DFT (LDA) run on As3Ga2In (I-4m2, tetragonal) finished: average volume per atom = 24 Å³/atom
DFT (PBEsol) run on A15 Mo3Al (Pm-3n), +2.4% biaxial strain in the (001) plane finished: average DOS within approximately ±0.2 eV of the Fermi level = 0.458 states/eV per atom, E_strain = 25.36 meV atom⁻¹, half-trace of the in-plane stress tensor (compression negative) = 11.02 GPa
PW91 run on CGe2Sn (P-6m2, hexagonal) finished: stiffness matrix element C44 = 42.75 GPa
AM05 run on D03 Fe3Ga (Fm-3m) finished: average DOS within approximately ±0.2 eV of the Fermi level = 0.798 states/eV per atom, average band velocity magnitude at E_F = 2.598 10⁵ m/s, spin polarisation near the Fermi level = -44.01 %, maximum local spin moment = 2.379 μB; vs observed: ordered moment = 2.18 μB (for Fe, 298 K, site D)